Computed values

* Ba2SrWO6 (C2/m): mTASK calculated band gap Eg 4.11 eV
* monoclinic SnZr₂Se₃Te₃ (Cm, No. 8): r2SCAN calculated band gap Eg 0.00 eV
* tetragonal BeZn₂CdSe₄ (P-42m, No. 111): evGW0@r²SCAN calculated band gap Eg 2.76 eV
* tetragonal RbKSn₂Sb₂ (P4mm, No. 99): vdW-DF-cx calculated band gap Eg 0.00 eV
* triclinic AgInCl₃Br (P1, No. 1): HSE06 calculated band gap Eg 3.82 eV
* orthorhombic MgGe₂S₂Se (Immm, No. 71): LDA calculated band gap Eg 0.44 eV
* Ga2NSb (Cm): r²SCAN+SOC calculated band gap Eg 0.00 eV
* La2InSi2 (Immm): PBEsol calculated band gap Eg 0.00 eV
* Sn3Ge3S3Te2Se (Cm): LMBJ calculated band gap Eg 0.68 eV
* hexagonal Ca₃Ag (P-6m2, No. 187), lattice fixed to that of Ca₃Mg: r²SCAN+D3(BJ) calculated band gap Eg 0.00 eV
* trigonal ZrTi₂Ni₃Si₃ (P3m1, No. 156), under biaxial strain of +3% in the (0001) plane: HSE06 calculated band gap Eg 0.72 eV
* tetragonal AgFeSb (P4/nmm, No. 129): PBEsol+SOC calculated band gap Eg 0.00 eV
* trigonal Ga₂PAs (P3m1, No. 156), applied [11-20]–[1-100] shear of +1.12%: PBEsol calculated band gap Eg 0.72 eV [experimental value: unstrained GaP0.5As0.5 (alloy, F-43m): band gap = 2.05 eV]
* monoclinic lutetium titanate (C2/m, No. 12), uniaxial [001] strain of +3%, laterally clamped: mBEEF calculated band gap Eg 4.13 eV
* rhombohedral Ba₄As₂HBr (R-3m, No. 166): HSE06 calculated band gap Eg 1.92 eV
* orthorhombic CaMgGe₃ (Pmn2₁, No. 31): optB88-vdW calculated band gap Eg 0.00 eV
* LaNi4Zn2 (I4/mmm): HSE06 calculated band gap Eg 0.00 eV
* hexagonal Ti₆InGe (P-6m2, No. 187): HSE06 calculated band gap Eg 0.00 eV
* cubic TaPdCu₄ (F-43m, No. 216): PBEsol calculated band gap Eg 0.00 eV
* hexagonal silicon carbide (P-6m2, No. 187), at 3 GPa: HSE06 calculated band gap Eg 2.24 eV [experimental value: SiC (α, P63mc) at ambient pressure: band gap = 3.03 eV]
* rhombohedral Ga₄C₃ (R-3m, No. 166), under biaxial strain of +0.8% in the (0001) plane: HISS calculated band gap Eg 1.58 eV
* orthorhombic Ta₂NbAsP₂ (Amm2, No. 38), -3% axial strain in the [001] direction: HSE06 calculated band gap Eg 0.00 eV
* Mg3CdF8 (Immm): HSE06 calculated band gap Eg 7.16 eV
* marcasite-type iron diselenide, at 8 GPa: LDA calculated band gap Eg 0.37 eV [experimental value: FeSe2 (Pnnm) at ambient pressure: band gap = 0.9 eV]